DFT results

* 2H-WSe2 (space group P63/mmc): r²SCAN+D3(BJ) calculated max. energy gap near E$_{F}$ 1.112 eV, calculated electronic gap between occupied and empty levels 1.112 eV; vs experiment: band gap = 1.2 eV (indirect)
* HgTe (mercury telluride) (space group P3$_{2}$21), Co$_{Hg}$ center, 1 out of 12: hybrid DFT (HSE06) calculated max. energy gap near E$_{F}$ 1.267 eV, calculated electronic gap between occupied and empty levels 1.267 eV, total spin moment per cell 3 μB, largest local spin magnetic moment μ$_{spin}$ 2.601 μB; vs experiment: undoped HgTe (zincblende, F-43m): band gap = 0.0 eV (298 K, zero-gap, direct)
* LuH$_{2}$O$_{2}$Cl (space group P2$_{1}$/m), neutral Vac$_{Cl}$ center, 24-atom simulation cell: DD-PBE0 calculated max. energy gap near E$_{F}$ 4.363 eV, calculated electronic gap between occupied and empty levels 1.695 eV, total spin moment per cell 1 μB, largest local spin magnetic moment μ$_{spin}$ 0.049 μB
* hexagonal InGaO$_{3}$, Sc$_{Ga}$ center, 1 out of 6: evGW0@r²SCAN calculated max. energy gap near E$_{F}$ 3.737 eV, calculated electronic gap between occupied and empty levels 3.737 eV; vs experiment: undoped InGaO3 (β-Ga2O3 type, C2/m): band gap = 3.3 eV (approximate)
* InGaAl2N4 (space group #121), neutral Al vacancy (V_Al), 32 atoms per supercell: DFT (r2SCAN) calculated max. energy gap near E$_{F}$ 1.115 eV, calculated electronic gap between occupied and empty levels 0.000 eV
* pyrite-type CdO$_{2}$: DFT (r2SCAN) calculated max. energy gap near E$_{F}$ 1.873 eV, calculated electronic gap between occupied and empty levels 1.873 eV
* ordered CdS$_{0.6}$Se$_{0.4}$ (space group Imm2), neutral Vac$_{Se}$ center, 30-atom simulation cell: RS-DDH calculated max. energy gap near E$_{F}$ 2.221 eV, calculated electronic gap between occupied and empty levels 2.221 eV
* W$_{3}$Se$_{2}$Te$_{4}$ (space group P$\bar{6}$m2): MS-B86bl calculated max. energy gap near E$_{F}$ 0.440 eV, calculated electronic gap between occupied and empty levels 0.440 eV